At the r²SCAN level, YLuCl3F3 (Fmm2) shows an average nearest-neighbor distance around Cl (CN = 2) of 2.616 Å. According to HSE06+D3, Zr4N4BrClI2 (Fmm2, No. 42) has an average nearest-neighbor distance around Cl (CN = 2) of 2.631 Å.